DFT results

Crystal & Space group & System & Functional & Remark & Result \\
\hline
Al$_{6}$NiFe$_{5}$ & Cmmm, No. 65 & - & PET-OMat-S (machine-learned potential) & - & wavenumber of the lowest-lying optical phonon at the Brillouin zone centre (negative if imaginary) 112.4 cm⁻¹ \\
Ge$_{2}$PtS$_{2}$Te$_{2}$ & C2/m, No. 12 & sheet, 1-layer-thick film & HSE06+D3 & - & calculated lowest direct bandgap 1.730 eV \\
Mg5S4Se & I4/mmm & (100) surface, 7.4 Å film & HSE06 & - & mean nearest-neighbour (NN) spacing 2.471 Å; vertical distance between the film's topmost and bottommost nuclei 6.256 Å; smallest interatomic separation 2.422 Å \\
SnIrSe & P2$_{1}$/c, No. 14 & (110) face, 8.6 Å thick film & optB86b-vdW & - & work function φ 5.23 eV \\
Fe$_{5}$Cr$_{4}$ & I4/mmm, No. 139 & - & MEAM (force field) & - & elastic stiffness c44 101.6 GPa; Poisson's ratio (Hill) 0.294; longitudinal sound velocity v$_{l}$ (polycrystalline) 6.235 km s⁻¹; polycrystalline shear wave velocity 3.366 km s⁻¹; elastic Debye temperature θ$_{D}$ 491.0 K \\
Ca6Mg2O & Fm-3m & - & MACE-MPA-0 (machine-learned potential) & - & G$_{VRH}$ 12.70 GPa; VRH-averaged elastic modulus E 33.05 GPa; elastic stiffness c11 34.56 GPa; elastic stiffness c12 24.27 GPa; elastic stiffness c44 22.87 GPa; Poisson's ratio (Hill) 0.301 \\
Nb2W2S5Te3 & P3m1 & neutral S-on-Te antisite (site 2 of 3), 36-atom cell, from the pure elements & HSE06+D3(BJ) & doubtful: it includes the strain energy of another functional's geometry & E$_{form}$ -1.25 eV \\
europium orthotantalate & C2/c, No. 15 & point defect F$_{O}$ (3-fold site), substituted fraction x = 1/16 & PBEsol & - & lattice parameter a 7.040 Å; b lattice parameter 11.10 Å; unit-cell parameter c 5.090 Å; average distance from the dopant atom to the nearest neighboring atom 2.052 Å; volumetric strain based on volume per atom 2.087 % \\